interstitial C in a TiN(001)/a-HfO2/TiN(001) stack, in the electrode's outer plane at interface 1, 8.6×10¹³ per cm² by LAK (remark: one site in one model; not checked against measurements) -> formation energy at the electrode's Fermi level (against graphite) 2.08 eV